Simulation summary

rev-vdW-DF2 predicts that Cl/NbSi2(10-12) (adatom, Si-terminated surface, preadsorbed N at 3.9 nm⁻²) (1.53 nm² cell) (remark: this method missed its lab check on clean surfaces; the surface itself rearranges; the layer rearranges into a lower form than its reference; the search may have missed a lower arrangement of the layer) has a chemisorption or physisorption energy (negative if bound) of -3.76 eV and a ΔE_ads relative to the clean surface (positive = weaker adsorption) of -0.03 eV.
DFT (r2SCAN) predicts that an O atom (bonded to 3 Ga; 2.58 Å from the defect) at interstitial H (charge -1; as a hydroxyl; nearest metals Ga at 2.4 Å, Ga at 2.5 Å, Ga at 2.9 Å, Ga at 3.0 Å and Ga at 3.2 Å) in a-GaZnO (Ga:Zn = 5:1) (remark: such values missed their lab check; a learned potential made the glass; metals trap two of the electrons; includes a lasting rearrangement of the glass) has a ¹⁷O quadrupolar coupling constant C_Q of 3.24 MHz and a quadrupolar asymmetry of 0.60.
RPBE//rev-vdW-DF2 gives the reaction WOCl4* → WOCl3* + Cl* on Si-terminated tetragonal WSi2(112) precovered with 12.1 O per nm² (1.24 nm² cell) (remark: the barrier may be far too high, as the path may not begin at the reactant's lowest pose; the surface itself rearranges; the layer rearranges into a higher form than its reference, and a lower one may exist; may include a further rebuilding of the surface; a lower path, on which other bonds change too, may exist) a TS energy vs. gas-phase reactant of 2.28 eV.
hybrid DFT (HSE06) gives V_C near the interface of Al2O3 on the 4H polytype of SiC, (0001) face (1.4 Å into the 4H-SiC from interface 1, the Si face, (0001), of 4H-SiC against Al2O3, at a site bonded to 4 Si) (remark: one site in one model; a metastable level; the defect moves or rebonds away from this site; not converged with the cell's size; this method missed its lab check) a (+3/+2) charge transition level above the a-Al2O3 VBM of 1.79 eV and a CTL (+3/+2) depth below the a-Al2O3 CBM of 3.65 eV.
HSE06 ΔSCF on r²SCAN+rVV10 geometries gives an F atom (in CF; bonded to C) of reacted CF2 (split into CHFO (with OH from the slab, on Zr) and F (on Zr)) on hydroxylated monoclinic ZrO2(-111), with 4.5 bridging OH per nm² (coverage 0.75 per nm²) (remark: its lab check passed, but had no case like this; other products may be lower; less sure, as electrons probably drifted into a level that the hole pulls down) a F 1s core-level binding energy (CLBE, from the surface's pre-adsorption vacuum level, aligned to one measured peak) of 693.57 eV.
LAK ΔSCF on r²SCAN geometries gives a Ga atom (with a share of the trapped electrons; neighbours O at 1.83, 1.91 and 1.91 Å; nearest metal Ga at 2.52 Å; 1.5 Å from the defect) at an O vacancy with one H 2.8 Å away (charge -1; as H on metal; the missing O was bonded to 3 Ga; the metals nearest to the vacant site are Ga at 1.5 Å, Ga at 1.6 Å, Ga at 2.5 Å, Zn at 3.3 Å and Zn at 3.7 Å) in a-GaZnO (Ga:Zn = 1:2) (remark: not checked against measurements; a learned potential made the glass; metals trap two of the electrons, and in HSE06 such forms are almost never as stable as charge +1; without the cell's charged background, about 0.2 eV higher per unit of positive charge) a Ga 2p chemical shift in binding energy, referenced to the average of all Ga sites in the defect-free film of -0.40 eV.
PBEsol on r²SCAN geometries gives La migration by the vacancy mechanism in ZrN (space group Fm-3m) (on Zr's site, paired with a vacancy of Zr) (remark: not checked against measurements; activation energies built on it missed their lab check) an activation energy for migration in three dimensions of 4.34 eV and an energy of the highest solute–vacancy exchange transition state above the lowest-energy solute–vacancy pair of 3.29 eV.
PBEsol on r²SCAN geometries predicts that Ni migration by the interstitial mechanism in Nb4N3 (space group I4/mmm) (remark: not checked against measurements; a lower path may be missing) has an activation energy for migration within the (001) plane of 3.70 eV, an upper-bound activation energy for migration in three dimensions of 4.61 eV and a dissolution energy of Ni at the rate-limiting saddle point (reference: bulk nickel) of 5.60 eV.
hybrid DFT (HSE06) gives a N-for-O substitution complexed with a N-for-O substitution in cassiterite (tin dioxide) (charge +2, spin 1, about C1 symmetry, nucleus: N with 1 N at 1.28 Å and 2 Sn at 2.12 to 2.34 Å, part of the defect and with the most spin) (remark: the sign means little, as η is near 1) a ¹⁴N quadrupole coupling constant e²qQ/h of 0.70 MHz and a η_EFG of 0.92.
DFT-PBEsol predicts that Zn/Si co-substituted wurtzite GaN with cation-site fractions of 16.7% Zn and 16.7% Si ((0001) film at -2% biaxial strain, one quasi-random Ga32Zn8Si8N48 cell, uniform polarization reversal through the layered hexagonal structure) (remark: not checked against measurements) has a polarization switching barrier of 605.0 meV per formula unit, a reaction energy of polarization switching, E_final − E_initial, without dopant rearrangement of 1.9 meV per formula unit and a switched charge density along c divided by two (Ps) of 145.3 μC/cm2.
optB88-vdW//rev-vdW-DF2 gives the reaction Ni(Me-amd)2* → Ni(CH3NC(CH3)NCH2)(Me-amd)* + H* on Al/Ni-terminated NiAl(110) precovered with 1.8 CH3CH(CH2)CH3 per nm² (1.64 nm² cell, Me-amd: N,N'-dimethylacetamidinate) (remark: the same calculation in rev-vdW-DF2 missed its lab check on clean surfaces' barriers) an activation energy (Ea) relative to the adsorbed reactant state of 1.19 eV, a TS energy vs. gas-phase reactant of -2.67 eV and a ΔEa,app (covered − clean), with gas-phase reference states of -0.42 eV.
HSE06-D3(BJ)//r²SCAN+rVV10 predicts that the etch step (*Si)3Si(CH3) + HCl(g) → (*Si)3SiCl + CH4(g) (HCl replacing CH3) on Si(111):CH3 (one CH3 bound to each first-layer Si) (1.15 nm² cell) (remark: r2SCAN+rVV10 missed its lab check on barriers; a lower path may exist) has an intrinsic activation barrier (referenced to the adsorbed reactants) of 2.19 eV, a barrier height relative to the separated reactants of 2.04 eV, an E(TS) − E(adsorbed products) of 3.42 eV and an overall barrier height (greatest energy of any state above any preceding one, desorption steps included) of 2.19 eV.